## cubic Co₃Be₁₇Al₄ in P4̄3m
r²SCAN results
net spin moment: 0.00 μB/atom

## orthorhombic GdMnNi₂Cu₂ in Imm2
r²SCAN results
net spin moment: 0.43 μB/atom